We ran HSE06 hybrid DFT on MoNAs (space group Cmc21) and found that its density of states N(E) averaged over approximately E_F ± 0.2 eV is 0.064 states/eV per atom. When IrPtRh2 (space group I-4m2, tetragonal) is calculated with r2SCAN meta-GGA, the density of states N(E) averaged over approximately E_F ± 0.2 eV is 1.255 states/eV per atom, the avg. Fermi velocity v_F is 4.326 10⁵ m/s, the intraband plasma frequency ω_p (isotropic average) is 8.028 eV, the bare in-plane plasma frequency ω_p,ab is 8.292 eV, the free-carrier plasma energy in the c direction is 7.471 eV and the direction-averaged ρλ is 4.362 10⁻¹⁶ Ω m². When D019 Co3Mo is calculated with vdW-DF-C09, the density of states N(E) averaged over approximately E_F ± 0.2 eV is 1.051 states/eV per atom, the spin polarization around the Fermi energy is 0.97 % and the maximum atom-resolved spin moment is 0.151 μB. When CLuSSc (space group R3m, rhombohedral) is calculated with MS-PBEl, the density of states N(E) averaged over approximately E_F ± 0.2 eV is 0.038 states/eV per atom. When Mg6Rh2Pd (space group P-3m1) is calculated with DFT (PBEsol), the density of states N(E) averaged over approximately E_F ± 0.2 eV is 0.288 states/eV per atom, the G_VRH is 39.90 GPa, the isotropic Young's modulus in the Voigt–Reuss–Hill (VRH) scheme is 102.9 GPa, the C11 is 153.1 GPa, the C12 is 64.10 GPa and the C13 is 35.71 GPa. We ran rVV10 on Nb2Ni (space group I4/mcm) and found that its density of states N(E) averaged over approximately E_F ± 0.2 eV is 1.229 states/eV per atom. When Al2Mo (space group P2/m, monoclinic) is calculated with MS2, the density of states N(E) averaged over approximately E_F ± 0.2 eV is 0.677 states/eV per atom. We ran r2SCAN+SOC on Ba2Rh2Zn (space group R-3m, rhombohedral) ((0001) biaxial strain, ε = -0.8%) and found that its density of states N(E) averaged over approximately E_F ± 0.2 eV is 0.622 states/eV per atom. When CHf3N3Ti (space group Amm2, orthorhombic) is calculated with r2SCAN+D3(BJ)-ATM, the density of states N(E) averaged over approximately E_F ± 0.2 eV is 0.295 states/eV per atom. We ran PBEsol+U+SOC on AgPdY2 (space group P4/mmm, tetragonal) and found that its density of states N(E) averaged over approximately E_F ± 0.2 eV is 0.778 states/eV per atom. When PPd2 (space group Fm-3m, cubic) (same cell size and shape as Cu2P) is calculated with TPSS, the density of states N(E) averaged over approximately E_F ± 0.2 eV is 0.605 states/eV per atom and the avg. Fermi velocity v_F is 6.243 10⁵ m/s. We ran LAK on HfIrSn (space group F-43m, cubic) and found that its density of states N(E) averaged over approximately E_F ± 0.2 eV is 1.185 states/eV per atom and its avg. Fermi velocity v_F is 2.878 10⁵ m/s.